{"formula": "TiAl0.75Ga0.25", "sg": "P4/mmm", "case": "random alloy", "xc": "r2SCAN", "enthalpy of mixing [meV/atom]": -0.4, "interaction parameter Ω [eV per shared site]": -0.004, "total spin moment per atom [μB per atom]": 0.00, "density [g/cm^3]": 4.46, "V/V_Vegard − 1 [%]": -0.1}